DFT results

MgHfPd2 (space group P63/mmc), Au substituting for Pd, 1 in 16
functional: HSE
energy of substitution: 0.47 eV

Sn₃InSe₄ (space group P4/mmm), (110) surface, film thickness 8.9 Å
functional: HSE03
near-Fermi-level density of states (DOS, window half-width ≈ 0.2 eV): 0.169 states/eV per atom

BaPdAg2In4 (space group R-3m)
functional: optPBE-vdW
remark: doubtful
near-Fermi-level density of states (DOS, window half-width ≈ 0.2 eV): 0.409 states/eV per atom

VMg₂Br₆ (space group C2/m)
functional: PET-OMat-S+D3(BJ) (machine-learned potential)
softest optical mode frequency at q = 0 (negative if unstable): 62.99 cm-1

GaIrSc (space group Pnma), (001) surface, film thickness 15.0 Å
functional: rMS-RPBEl
remark: doubtful: it includes the strain energy of another functional's geometry
surface energy γ: 1.91 J/m^2

Y2SSeH2 (space group P-3m1)
functional: r²SCAN+rVV10
ΔHf: -1.77 eV/atom

Sc4Sn2N (space group I4/mmm)
functional: r²SCAN
a: 4.375 Å
lattice constant c: 14.94 Å
D_calc: 5.007 g/cm3
mean nearest-neighbour (NN) spacing: 2.453 Å
avg. distance from Sn to its 9 NNs: 3.079 Å

CsPo (space group P6₃/mmc), (112̄0) surface, film thickness 12.4 Å
functional: GGA-PBEsol
surface energy γ: 0.21 J/m^2